First-principles data

1. Zr<sub>3</sub>Ir<sub>2</sub>Cu intermetallic (No. 123): HSE06 (remark: doubtful: it includes the strain energy of another functional's geometry) E<sub>f</sub> -0.70 eV per atom
2. Zn2SbNi3O8 (R-3m): PET-OMat-S (machine-learned potential) (remark: not the ground state) lowest zone-center optical phonon frequency (negative if imaginary) 134.8 cm-1
3. FrAgCu<sub>2</sub>S<sub>2</sub> (francium silver copper sulfide) (No. 15), P-1 ordering: PET-MAD-S 1.6 (machine-learned potential) (remark: doubtful: it relaxed to a cell whose proportions differ from the given one's by over 8%) E<sub>f</sub> -0.56 eV per atom
4. NaRuO<sub>3</sub> (sodium ruthenium oxide) (No. 166): r²SCAN DOS within ~0.2 eV of E<sub>F</sub> 0.506 states/eV per atom
5. Al<sub>3</sub>ScBN<sub>5</sub> (No. 160): TASK conduction-band effective mass 3.96 mₑ
6. RuYF<sub>6</sub> (ruthenium yttrium fluoride) (No. 166): r²SCAN magnetic moment per atom 0.12 Bohr magnetons per atom
7. Cu<sub>3</sub>AgO<sub>4</sub> (copper silver oxide) (No. 65): RPA@r2SCAN energy relative to the Fmmm ordering 25.57 meV atom⁻¹
8. La<sub>3</sub>Sn<sub>4</sub>Ge<sub>2</sub> (lanthanum tin germanide) (No. 12): HSEsol mean atomic volume 26.8 Å³ per atom
9. Ni6CoSi7 (P4/mmm), -1.5% biaxial strain in the (100) plane: PBEsol (remark: doubtful) energy difference ΔE with respect to the unstrained lattice 1.365 meV atom⁻¹
10. Ta<sub>2</sub>Sn<sub>3</sub>S<sub>10</sub> (tantalum tin sulfide) (No. 164), constrained to the Ta<sub>2</sub>Sn<sub>3</sub>Se<sub>10</sub> lattice: vdW-DF3-opt1 DOS within ~0.4 eV of E<sub>F</sub> 0.343 states/eV per atom
11. C<sub>4</sub>H<sub>12</sub>CuN<sub>2</sub>O<sub>4</sub> (No. 14), at p = 1 GPa: r2SCAN+D3(BJ) maximum local spin moment 0.648 Bohr magnetons
12. FeBaSbO<sub>6</sub> (No. 149), magnetic moments reversed on every other (10-11) plane: PBEsol magnetic moment per atom 0.00 Bohr magnetons per atom